GGA-PBE run on orthorhombic K2BaSi4 [Ima2], +0.75% equibiaxial strain in (001) finished: computed E_g (direct) = 1.326 eV
TASK run on cubic GeHfO3 [Pm-3m], lattice fixed to that of GeTiO3 finished: computed E_g (direct) = 2.719 eV